First-principles data

| Crystal | Space group | System | Theory | Remark | Result |
|---|---|---|---|---|---|
| alpha-Al2O3 | R-3c | interstitial Rh, charge 0, spin 1/2, about C1 symmetry, nucleus: Al with 5 O at 1.78 to 2.20 Å and 1 Rh at 2.16 Å, 2.16 Å from the atom with the most spin | DD-PBE0 on HSE06 geometries | - | ²⁷Al nuclear quadrupole coupling constant (NQCC) -16.0 MHz; Voronoi atomic spin population ρ -0.023 electrons |
| wurtzite AlN | P63mc | B on Al's site next to O on N's site, charge 0, spin 1/2, about Cs symmetry, nucleus: Al with 4 N at 1.87 to 1.92 Å, 3.09 Å from the atom with the most spin, mean of 2 alike | hybrid DFT (HSE06) | the sign means little, as η is near 1 | ²⁷Al nuclear quadrupole coupling constant (NQCC) -2.40 MHz; electric field gradient asymmetry parameter 0.94 |
| ordered Hf0.5Zr0.5O2 | Pc | Al atom occupying a Hf lattice site paired with a W atom occupying a Hf lattice site, polar orthorhombic phase, Hf and Zr in alternate (001) planes, charge -1, spin 1, about C1 symmetry, nucleus: Al with 6 O at 1.89 to 2.13 Å, part of the defect, 3.72 Å from the atom with the most spin | hybrid DFT (HSE06) | - | ²⁷Al nuclear quadrupole coupling constant (NQCC) 2.43 MHz; electric field gradient asymmetry parameter 0.50; Voronoi atomic spin population ρ 0.003 electrons; net s-electron spin within the atom's projector augmented-wave sphere 0.001 electrons; p-orbital spin population in the atom's PAW sphere 0.001 electrons |
| hafnium silicate | I4_1/amd | Al atom occupying a Si lattice site paired with a P atom occupying a Si lattice site, charge +1, spin 1/2, about Cs symmetry, nucleus: Al with 4 O at 1.70 to 1.81 Å, part of the defect, 1.81 Å from the atom with the most spin | DD-PBE0 on HSE06 geometries | the sign means little, as η is near 1 | ²⁷Al nuclear quadrupole coupling constant (NQCC) 13.3 MHz |